With DFT (r2SCAN), we obtain for Mg2In9Bi in P4/mmm a Bi NQCC (absolute value) of 179 MHz and a highest ν_NQR(Bi) of 29.9 MHz.

With DFT (r2SCAN), we obtain for ScCuAl in Imma, no. 74 a Cu NQCC (absolute value) of 10.1 MHz, a highest ν_NQR(Cu) of 5.66 MHz, an aluminum electric field gradient (V_zz) of 0.79 ×10²¹ V/m², an EFG asymmetry parameter η at the Al site of 0.14, an Al NQCC (absolute value) of 2.79 MHz and a highest ν_NQR(Al) of 0.832 MHz.